Crystal	Symmetry	Functional	Remark	Alloy formation enthalpy from the R3m parent compounds SrPdZnGa and SrAgZnGa [meV atom⁻¹]
Ag1 Ga3 Pd2 Sr3 Zn3	Cm, no. 8	r2SCAN	doubtful	7.231